Calculated properties

Within ωB97M-V//ωB97X-D3(BJ), the gas-phase dissociative electron attachment e⁻ + AlH2(NMe3) → AlH(NMe3) + H⁻ (remark: not checked against measurements) is found to have a reaction threshold energy from thermochemistry at 0 K of 1.62 eV.
Within r2SCAN-D4//ωB97X-D3(BJ), the gas-phase ion-pair formation e⁻ + MoCl2(PMe3)2 → MoCl2(PMe3)⁻ + PMe3⁺ + e⁻ (remark: not checked against measurements; a ground state's spin is unsure) is found to have a reaction threshold energy from thermochemistry at 0 K of 8.07 eV.
the gas-phase dissociative electron attachment e⁻ + ScCl3(NCMe) → ScCl3⁻ + MeCN (NCMe: acetonitrile) was studied in B2GP-PLYP-D3(BJ)//ωB97X-D3(BJ) (remark: not checked against measurements), where its reaction threshold energy from thermochemistry at 0 K equals -0.32 eV.
Within r2SCAN-D4//ωB97X-D3(BJ), the gas-phase dissociative ionization e⁻ + SiOFBr → SiFBr⁺ + O + 2 e⁻ (remark: not checked against measurements) is found to have a reaction threshold energy from thermochemistry at 0 K of 15.16 eV.
the gas-phase DEA reaction SnCl3Br + e⁻ → SnCl2Br⁻ + Cl was studied in B2GP-PLYP-D3(BJ)//ωB97X-D3(BJ) (remark: not checked against measurements), where its reaction threshold energy from thermochemistry at 0 K equals -0.64 eV.
Within ωB97M-V//ωB97X-D3(BJ), the process Si(SiH3)F(g) + e⁻ → Si(SiH3)(g) + F⁺(g) + 2e⁻ (remark: not checked against measurements) is found to have a reaction threshold energy from thermochemistry at 0 K of 23.47 eV.
the gas-phase dissociative electron attachment e⁻ + InMe2(OCH2CF3) → InMe(OCH2CF3) + CH3⁻ was studied in B2GP-PLYP-D3(BJ)//ωB97X-D3(BJ) (remark: not checked against measurements), where its reaction threshold energy from thermochemistry at 0 K equals 2.66 eV.
the gas-phase DI channel e⁻ + SnF2I → 2e⁻ + SnF2⁺ + I was studied in PBE0-D3(BJ)//ωB97X-D3(BJ) (remark: not checked against measurements), where its reaction threshold energy from thermochemistry at 0 K equals 11.62 eV.